Relaxed structures from a DFT study of Cr on Al's site at the threading screw (c-type) dislocation in AlN (P63mc)

They can include metastable forms and reference structures, such as a clean host or a free molecule. Learned potentials proposed many of the starting structures, and made any amorphous part.

The defect in the dipole's cell (Al335CrN336, charge +1, net moment 2 μB), relaxed in r2SCAN:
672
Lattice="17.0646 -18.8737 2.4891 20.2065 18.8737 -2.4891 0 0 9.9566" pbc="T T T"
N 26.642 11.685 -1.413
N 17.367 11.686 -1.328
N 15.815 14.36 -1.318
N 20.454 11.696 -1.201
N 23.549 11.695 -1.232
N 18.895 14.412 -1.086
Al 14.229 9.891 -1.029
N 21.998 14.406 -1.04
Al 26.669 9.884 -0.87
Al 15.802 7.223 -0.83
Al 17.349 9.888 -0.768
Al 15.787 12.553 -0.826
N 20.43 17.11 -0.775
Al 18.901 7.192 -0.652
Al 25.114 7.194 -0.748
Al 20.452 9.888 -0.653
Al 23.559 9.889 -0.689
Al 25.116 12.581 -0.671
Al 17.35 4.504 -0.563
Al 22.008 7.19 -0.625
Al 18.895 12.585 -0.616
Al 22.005 12.585 -0.568
Al 20.456 4.497 -0.474
Al 23.57 4.492 -0.53
Al 17.328 15.271 -0.489
Al 20.446 15.276 -0.374
Al 22.017 1.806 -0.235
N 34.333 1.795 -0.206
N 4.908 4.507 -0.103
Al 1.792 0.884 0.106
Al 4.892 0.885 0.097
N 7.978 4.616 0.096
Al 14.122 -0.922 0.195
Al 35.946 0.876 0.169
N 31.077 1.748 0.182
N 9.333 2.075 0.172
Al 26.532 -0.921 0.262
Al 7.937 0.93 0.251
Al 32.768 0.877 0.339
N 32.822 4.494 0.254
N 9.598 7.21 0.397
Al 15.77 -3.578 0.491
Al 25.071 -3.599 0.504
Al 6.452 3.598 0.483
N 11.157 9.9 0.535
N 11.066 -4.498 0.603
Al 29.556 -1.487 0.605
N 11.16 4.506 0.584
N 29.77 -4.487 0.652
Al 11.065 1.501 0.67
N 29.711 4.504 0.696
Al 12.667 -3.525 0.824
Al 7.979 6.351 0.805
N 12.711 7.209 0.754
Al 26.594 -6.353 0.88
Al 28.048 -3.783 0.925
Al 9.448 3.773 0.88
N 28.189 7.192 0.887
N 14.258 9.91 0.873
N 12.876 1.962 1.035
Al 31.3 3.547 0.952
N 26.633 9.878 1.03
N 7.975 -4.483 1.06
N 31.403 -1.892 1.149
N 26.622 4.492 1.119
N 14.285 4.555 1.091
N 15.819 7.215 1.071
N 25.084 7.188 1.149
N 17.359 9.909 1.131
N 15.801 12.625 1.068
Al 11.132 -6.28 1.183
N 9.558 -1.733 1.225
N 28.198 1.762 1.246
Al 11.119 6.305 1.161
N 18.903 7.186 1.249
N 20.45 9.897 1.247
N 23.541 9.896 1.211
N 25.088 12.597 1.232
Al 9.573 -8.985 1.327
Al 29.733 -6.296 1.258
N 17.351 4.475 1.337
Al 29.78 6.293 1.296
N 21.998 7.183 1.277
Al 12.674 9.001 1.311
N 18.902 12.613 1.282
N 21.995 12.604 1.332
N 4.896 -4.473 1.352
N 20.449 4.472 1.428
N 23.55 4.471 1.373
N 17.344 15.323 1.398
Al 9.563 -3.615 1.515
N 6.422 -1.772 1.533
Al 28.221 8.987 1.472
Al 14.222 11.697 1.468
N 20.442 15.306 1.523
Al 8.015 -6.296 1.556
Al 31.291 -3.675 1.64
N 15.776 1.749 1.573
N 25.099 1.764 1.552
Al 28.207 3.64 1.575
Al 12.707 3.682 1.554
Al 14.238 6.345 1.569
Al 26.66 6.303 1.64
Al 15.787 9.009 1.617
N 3.338 -1.768 1.679
N 34.357 -1.741 1.672
N 18.89 1.767 1.661
N 22.003 1.766 1.667
Al 25.104 8.985 1.72
Al 17.335 11.697 1.748
Al 26.651 11.654 1.67
Al 15.752 14.413 1.745
Al 17.336 6.297 1.807
Al 18.892 8.991 1.797
Al 22.001 8.988 1.833
Al 23.553 11.684 1.846
Al 6.465 -3.607 1.921
Al 29.654 0.909 1.923
Al 15.776 3.607 1.908
Al 20.446 6.292 1.907
Al 23.555 6.291 1.856
Al 20.444 11.687 1.874
N 17.31 -0.931 1.985
N 20.437 -0.925 1.972
N 23.55 -0.932 2.001
N 1.785 0.924 2.006
N 4.893 0.932 2.003
Al 25.112 3.602 1.951
Al 18.88 14.384 1.99
Al 21.997 14.379 2.037
Al 3.353 -3.599 2.084
N 14.1 -0.976 2.115
N 26.61 -0.939 2.128
N 7.942 0.944 2.117
N 35.934 0.928 2.063
Al 18.888 3.6 2.067
Al 22 3.598 2.08
Al 7.877 -0.883 2.227
Al 10.666 -0.711 2.206
Al 14.143 0.946 2.182
Al 26.595 0.895 2.226
N 32.748 0.957 2.248
N 18.858 -14.379 2.345
N 18.877 -3.611 2.253
N 21.994 -3.611 2.267
Al 4.886 -0.91 2.344
N 29.649 -0.905 2.333
Al 17.323 0.91 2.329
Al 23.548 0.91 2.343
Al 20.429 17.069 2.295
N 20.432 -6.294 2.434
N 15.756 -3.618 2.387
N 25.108 -3.614 2.41
Al 32.751 -0.954 2.361
Al 1.789 -0.909 2.392
Al 35.937 -0.912 2.408
Al 20.441 0.909 2.358
N 10.976 1.006 2.435
N 6.469 3.623 2.389
N 15.731 -14.383 2.45
N 17.309 -11.691 2.526
N 20.422 -11.68 2.489
N 18.872 -8.99 2.522
N 17.32 -6.3 2.491
N 23.549 -6.299 2.527
N 23.521 -11.644 2.604
N 15.764 -9.003 2.639
N 21.981 -8.977 2.55
N 14.195 -11.682 2.71
N 25.102 -8.99 2.729
N 14.209 -6.338 2.694
N 12.638 -3.679 2.73
Al 15.746 -1.767 2.724
Al 18.876 -1.781 2.657
Al 21.989 -1.781 2.67
Al 3.346 1.782 2.686
N 9.552 3.701 2.74
N 8.024 6.33 2.705
N 26.653 -6.309 2.78
N 28.187 -3.654 2.784
Al 25.083 -1.78 2.787
Al 6.431 1.787 2.778
Al 34.397 1.765 2.835
N 31.296 3.676 2.845
Al 17.312 -15.297 2.897
Al 20.417 -15.295 2.865
N 12.642 -8.991 2.895
Al 20.432 -4.477 2.906
Al 18.874 -12.597 3.042
N 11.078 -11.68 3.014
Al 17.331 -4.478 2.963
Al 23.535 -4.481 2.986
Al 28.156 -1.806 3.025
Al 9.491 1.855 3.046
Al 4.905 4.487 2.972
Al 14.207 -15.301 3.085
Al 21.969 -12.586 3.082
Al 20.426 -9.886 3.109
Al 18.882 -7.183 3.069
Al 21.977 -7.176 3.092
N 11.084 -6.3 3.085
N 11.161 6.283 3.062
Al 15.772 -12.597 3.153
Al 17.332 -9.898 3.151
Al 23.515 -9.868 3.22
N 9.534 -8.988 3.225
Al 15.791 -7.203 3.196
N 29.778 -6.259 3.159
Al 14.244 -4.535 3.176
Al 7.976 4.526 3.226
N 29.742 6.3 3.197
N 12.712 8.979 3.211
Al 14.229 -9.889 3.336
Al 25.072 -7.192 3.27
Al 26.608 -4.503 3.27
Al 12.726 -1.955 3.313
Al 32.899 4.541 3.294
Al 12.67 -12.584 3.405
N 9.421 -3.721 3.384
Al 31.436 1.96 3.444
N 28.11 3.703 3.447
N 28.193 8.99 3.373
N 14.267 11.683 3.365
Al 26.634 -9.874 3.468
Al 12.68 -7.197 3.482
N 7.955 -6.328 3.457
N 31.293 -3.493 3.52
N 12.674 3.528 3.451
N 14.253 6.277 3.464
N 26.619 6.318 3.541
Al 9.566 7.196 3.467
N 15.81 8.982 3.515
Al 11.124 -9.89 3.634
Al 28.187 -7.182 3.574
N 25.084 8.991 3.62
Al 11.126 9.892 3.615
N 17.365 11.687 3.644
N 26.634 11.672 3.571
N 15.834 14.395 3.629
Al 11.1 -4.509 3.668
N 29.682 1.268 3.746
Al 11.076 4.5 3.681
N 17.352 6.271 3.706
N 18.906 8.979 3.696
N 21.999 8.983 3.735
N 23.547 11.699 3.747
Al 9.567 -7.204 3.842
Al 29.707 -4.48 3.76
N 6.423 -3.575 3.83
N 10.961 -1.371 3.8
N 15.792 3.564 3.799
Al 29.766 4.518 3.773
N 20.449 6.273 3.807
N 23.541 6.273 3.758
Al 12.665 7.192 3.843
N 20.455 11.692 3.776
N 25.089 3.568 3.858
N 18.908 14.399 3.892
N 22.005 14.406 3.939
N 3.332 -3.571 3.984
N 18.894 3.573 3.965
N 21.993 3.57 3.979
Al 28.218 7.205 3.957
Al 14.228 9.886 3.951
N 7.896 -0.866 4.074
N 14.135 0.868 4.096
N 26.581 0.854 4.083
Al 14.203 4.489 4.144
Al 15.779 7.192 4.148
Al 26.661 9.879 4.113
Al 15.79 12.576 4.13
Al 7.965 -4.591 4.176
Al 9.283 -2.051 4.208
N 4.87 -0.876 4.243
N 17.32 0.877 4.222
N 23.542 0.875 4.243
Al 28 1.998 4.184
Al 26.627 4.572 4.231
Al 25.096 7.212 4.233
Al 17.341 9.883 4.206
N 20.459 17.107 4.197
N 1.777 -0.879 4.29
N 32.729 -0.861 4.259
N 35.924 -0.876 4.301
N 20.441 0.88 4.257
Al 12.472 1.768 4.252
Al 18.889 7.187 4.324
Al 20.448 9.885 4.324
Al 23.553 9.895 4.29
Al 25.116 12.584 4.308
Al 4.897 -4.501 4.43
Cr 30.862 -1.622 4.372
Al 17.32 4.493 4.412
Al 21.998 7.191 4.354
Al 18.897 12.577 4.36
Al 22.005 12.585 4.41
Al 20.441 4.495 4.504
Al 23.55 4.497 4.45
Al 17.35 15.259 4.481
N 15.814 -1.823 4.619
N 18.907 -1.809 4.556
N 22.031 -1.808 4.571
N 3.368 1.808 4.586
Al 15.717 1.803 4.593
Al 20.457 15.274 4.6
Al 6.426 -1.807 4.67
N 25.192 -1.805 4.689
Al 34.336 -1.804 4.707
N 6.508 1.809 4.68
Al 18.873 1.805 4.73
Al 21.994 1.804 4.747
Al 25.099 1.8 4.673
N 34.424 1.815 4.732
N 17.305 -15.265 4.796
N 20.42 -15.262 4.765
N 20.453 -4.495 4.807
Al 3.337 -1.807 4.763
N 18.874 -12.58 4.943
N 17.339 -4.505 4.863
N 23.583 -4.495 4.89
N 28.459 -1.809 4.903
N 9.69 1.859 4.903
N 4.932 4.498 4.875
N 14.19 -15.266 4.979
N 21.985 -12.569 4.984
N 20.437 -9.882 5.01
N 18.888 -7.194 4.97
N 22.002 -7.183 4.993
Al 20.46 -0.884 5.047
N 15.758 -12.579 5.053
N 17.329 -9.898 5.051
N 23.546 -9.871 5.119
N 15.79 -7.227 5.095
N 14.27 -4.613 5.072
N 12.915 -2.071 5.146
Al 17.358 -0.882 5.056
Al 23.586 -0.881 5.079
Al 1.813 0.884 5.084
Al 4.928 0.882 5.086
Al 35.987 0.88 5.141
N 8.054 4.516 5.117
Al 17.305 -17.093 5.203
N 14.21 -9.879 5.235
N 25.12 -7.193 5.166
N 26.713 -4.496 5.161
Al 14.312 -0.927 5.221
Al 26.804 -0.909 5.168
Al 8.122 0.924 5.181
N 32.9 4.604 5.194
N 12.653 -12.542 5.296
Al 18.897 -3.577 5.332
Al 22.004 -3.578 5.343
N 31.545 2.068 5.27
Al 18.872 -14.395 5.422
N 26.672 -9.883 5.366
N 12.65 -7.203 5.385
Al 32.942 0.913 5.37
N 9.611 7.195 5.365
Al 15.772 -14.395 5.529
N 11.092 -9.886 5.535
N 28.244 -7.193 5.471
Al 20.439 -6.275 5.513
Al 15.798 -3.594 5.453
Al 25.115 -3.577 5.502
Al 6.475 3.58 5.477
N 11.158 9.883 5.514
Al 17.333 -11.696 5.603
Al 20.426 -11.687 5.567
Al 18.885 -8.985 5.599
Al 21.978 -8.974 5.631
Al 17.344 -6.284 5.565
Al 23.543 -6.277 5.608
N 11.089 -4.499 5.568
Al 11.185 -1.496 5.649
N 11.179 4.501 5.575
Al 23.514 -11.668 5.691
Al 15.798 -9 5.719
N 9.537 -7.198 5.743
N 29.827 -4.493 5.651
Al 29.836 1.477 5.697
N 29.749 4.503 5.68
N 12.707 7.192 5.74
Al 14.238 -11.671 5.784
Al 25.084 -8.984 5.806
Al 14.27 -6.345 5.787
Al 26.648 -6.288 5.848
Al 28.23 -3.525 5.846
Al 9.579 3.529 5.801
Al 8.018 6.294 5.775
Al 12.802 -3.767 5.858
N 28.19 7.207 5.858
N 14.262 9.884 5.85
Al 12.68 -8.99 5.973
N 9.372 -1.956 6.02
N 28.046 1.947 6.013
Al 31.443 3.758 6.005
N 14.272 4.487 6.027
N 15.813 7.19 6.044
N 26.644 9.901 6.012
N 15.841 12.548 6.031
Al 11.128 -11.673 6.099
Al 11.13 -6.297 6.149
N 7.963 -4.548 6.08
N 26.62 4.545 6.134
N 25.084 7.207 6.133
N 17.369 9.879 6.106
N 12.689 1.739 6.192
Al 11.116 6.284 6.152
N 18.907 7.178 6.226
N 20.456 9.892 6.226
N 23.545 9.904 6.19
N 25.101 12.609 6.207
Al 9.574 -8.987 6.302
Al 29.742 -6.282 6.25
N 4.896 -4.468 6.331
N 31.372 -1.713 6.343
N 17.351 4.476 6.315
Al 29.78 6.311 6.264
N 22.001 7.183 6.256
Al 12.675 8.985 6.289
N 18.914 12.597 6.262
N 22.004 12.605 6.31
N 20.454 4.471 6.405
N 23.554 4.469 6.351
Al 14.236 11.667 6.435
N 17.373 15.295 6.389
Al 9.542 -3.675 6.54
N 15.824 1.775 6.497
Al 12.684 3.619 6.483
Al 14.233 6.299 6.523
Al 28.228 9 6.451
N 20.461 15.304 6.5
Al 8.01 -6.337 6.558
Al 31.322 -3.604 6.553
N 34.451 -1.774 6.605
N 6.472 -1.744 6.566
N 25.136 1.741 6.575
N 18.907 1.77 6.633
N 22.016 1.765 6.649
Al 28.194 3.667 6.581
Al 26.66 6.337 6.635
Al 15.788 8.987 6.589
Al 26.675 11.689 6.648
N 3.359 -1.764 6.664
Al 25.11 9.003 6.701
Al 17.359 11.655 6.726
Al 15.837 14.281 6.734
Al 17.339 6.294 6.785
Al 23.56 6.292 6.834
Al 18.901 8.979 6.775
Al 22.007 8.988 6.812
Al 23.565 11.691 6.824
Al 6.472 -3.602 6.9
N 20.463 -0.925 6.948
Al 15.783 3.61 6.885
Al 25.121 3.6 6.927
Al 20.451 6.289 6.885
Al 20.457 11.681 6.854
N 17.355 -0.93 6.962
N 23.588 -0.934 6.974
N 1.81 0.925 6.985
N 4.936 0.933 6.982
N 35.971 0.928 7.046
Al 18.895 3.6 7.041
Al 18.91 14.368 6.969
Al 22.016 14.379 7.015
N 17.313 -17.065 7.102
Al 3.36 -3.597 7.066
N 26.81 -0.997 7.091
N 14.308 -0.939 7.086
N 8.146 0.979 7.102
Al 22.007 3.597 7.06
N 18.893 -3.611 7.233
N 22.008 -3.614 7.243
Al 8.108 -0.943 7.171
Al 30.19 -0.694 7.229
Al 11.577 0.723 7.175
Al 14.368 0.888 7.194
Al 26.753 0.932 7.172
N 32.913 0.924 7.244
N 18.874 -14.378 7.323
Al 4.927 -0.907 7.326
Al 32.988 -0.912 7.307
Al 17.36 0.911 7.302
Al 20.456 0.909 7.335
Al 23.572 0.907 7.322
Al 20.467 17.065 7.281
N 15.761 -14.369 7.428
N 20.44 -6.298 7.413
N 15.779 -3.62 7.359
N 25.126 -3.623 7.395
N 11.278 -0.993 7.408
Al 1.813 -0.909 7.37
Al 35.991 -0.913 7.382
N 6.49 3.619 7.373
N 17.322 -11.685 7.504
N 20.434 -11.684 7.468
N 18.88 -8.991 7.5
N 21.99 -8.987 7.53
N 17.33 -6.301 7.467
N 23.555 -6.302 7.507
N 29.884 1.014 7.494
N 23.545 -11.677 7.587
N 15.775 -8.991 7.619
Al 18.902 -1.781 7.638
Al 22.009 -1.783 7.643
N 14.221 -11.647 7.684
N 25.105 -9.004 7.703
N 14.226 -6.324 7.687
N 26.661 -6.343 7.737
N 12.697 -3.694 7.717
N 28.231 -3.694 7.742
Al 15.818 -1.784 7.744
Al 25.129 -1.774 7.717
Al 3.372 1.782 7.66
Al 6.501 1.769 7.714
N 9.608 3.683 7.707
N 8.036 6.338 7.668
Al 20.433 -15.296 7.843
Al 34.445 1.783 7.848
Al 17.33 -15.295 7.875
N 12.648 -8.98 7.873
Al 17.344 -4.483 7.938
Al 20.442 -4.479 7.884
N 31.334 3.648 7.884
Al 14.233 -15.278 8.044
Al 18.882 -12.597 8.021
N 11.092 -11.662 8.001
Al 18.888 -7.185 8.048
Al 23.542 -4.482 7.969
Al 12.758 -1.847 8.02
Al 4.915 4.478 7.954
Al 15.784 -12.586 8.129
Al 21.98 -12.596 8.064
Al 17.339 -9.894 8.131
Al 20.432 -9.89 8.088
Al 21.983 -7.182 8.07
N 11.089 -6.274 8.05
N 11.164 6.302 8.053
Al 23.525 -9.89 8.195
N 9.539 -8.968 8.204
Al 15.802 -7.197 8.183
Al 25.076 -7.207 8.238
N 29.781 -6.304 8.151
Al 14.273 -4.519 8.203
Al 26.623 -4.547 8.2
Al 31.347 1.812 8.191
Al 8.003 4.537 8.155
N 29.74 6.279 8.164
N 12.714 8.989 8.189
Al 14.241 -9.868 8.317
Al 28.1 -1.972 8.29
Al 9.519 1.959 8.295
Al 32.918 4.513 8.321
N 14.264 11.685 8.336
Al 12.709 -12.528 8.39
Al 26.634 -9.892 8.443
N 31.436 -3.723 8.439
N 9.574 -3.52 8.438
N 12.826 3.726 8.353
N 14.293 6.332 8.424
N 28.196 8.981 8.351
Al 12.684 -7.185 8.456
N 7.996 -6.269 8.453
N 28.207 3.531 8.485
N 26.648 6.278 8.531
Al 9.567 7.197 8.451
N 15.82 9.001 8.491
Al 11.127 -9.873 8.616
Al 28.185 -7.202 8.556
Al 11.147 4.512 8.64
N 25.095 8.983 8.599
Al 11.122 9.884 8.593
Al 11.173 -4.491 8.665
Al 29.76 -4.521 8.706
N 17.364 6.281 8.688
N 23.552 6.269 8.734
N 18.912 8.981 8.677
N 22.003 8.982 8.713
Al 9.584 -7.183 8.833
N 6.455 -3.559 8.791
N 29.868 -1.389 8.79
N 11.284 1.379 8.773
N 15.823 3.578 8.795
N 25.105 3.559 8.821
Al 29.8 4.502 8.761
N 20.458 6.274 8.785
Al 12.681 7.206 8.809
N 18.913 3.574 8.941
Al 28.229 7.195 8.945
N 3.353 -3.569 8.964
N 14.347 0.871 9.042
N 22.008 3.571 8.958
Al 8.046 -4.482 9.134
N 8.114 -0.863 9.086
N 26.732 0.843 9.094
Al 14.283 4.595 9.143
Al 31.526 -2.062 9.236
Al 9.779 -1.763 9.245
N 4.927 -0.874 9.219
N 32.929 -0.903 9.181
N 17.373 0.878 9.202
N 20.463 0.88 9.235
N 23.573 0.874 9.217
Al 12.962 2.056 9.178
Al 26.676 4.498 9.19
N 1.805 -0.879 9.27
N 35.976 -0.881 9.283
Al 28.331 1.8 9.28
Al 4.929 -4.489 9.406
N 18.872 -1.808 9.539
N 21.983 -1.812 9.543
Al 6.532 -1.799 9.585
N 15.734 -1.808 9.647
N 25.057 -1.827 9.613
N 3.34 1.81 9.56
N 6.433 1.826 9.61
Al 15.82 1.81 9.633
Al 25.158 1.801 9.605
N 20.432 -15.262 9.742
Al 3.377 -1.804 9.734
Al 34.44 -1.826 9.729
Al 18.907 1.809 9.716
N 17.316 -15.264 9.776
N 17.31 -4.499 9.842
N 20.431 -4.498 9.785
N 14.204 -15.262 9.948
N 18.874 -12.578 9.921
N 18.874 -7.191 9.949
N 23.542 -4.51 9.867
N 12.55 -1.855 9.878
N 15.76 -12.575 10.03
N 21.987 -12.577 9.964
N 17.32 -9.889 10.031
N 20.43 -9.885 9.988
N 21.985 -7.191 9.97
Al 17.316 -0.88 10.046
Al 20.429 -0.884 10.027
N 23.536 -9.883 10.093
N 15.764 -7.199 10.081
N 25.085 -7.233 10.138
N 26.598 -4.627 10.096
N 14.19 -4.514 10.094
N 27.894 -2.104 10.119
Al 23.517 -0.883 10.051
Al 17.327 -17.092 10.184
N 14.204 -9.879 10.217
N 12.657 -12.564 10.291
N 26.666 -9.887 10.346
Al 18.876 -3.577 10.31
Al 21.978 -3.58 10.323
Al 18.879 -14.394 10.4
N 12.635 -7.195 10.354
Al 15.779 -14.39 10.503
Al 20.426 -11.689 10.545
N 11.09 -9.888 10.514
N 28.221 -7.203 10.459
Al 17.33 -6.277 10.548
Al 20.427 -6.276 10.491
Al 17.331 -11.691 10.582
Al 18.879 -8.983 10.578
Al 21.972 -8.979 10.606
Al 23.525 -6.289 10.582
Al 23.516 -11.675 10.66
Al 15.785 -8.986 10.699
N 9.54 -7.191 10.73
Al 14.238 -11.674 10.77
Al 25.069 -9.005 10.784
Al 14.228 -6.292 10.759
Al 12.676 -8.982 10.952
Al 11.125 -11.68 11.072
N 17.282 -17.068 12.085
